Calculated properties

rhombohedral SeSr2Te [R-3m, No. 166] was studied in SG4, where its E_f equals -1.83 eV per atom.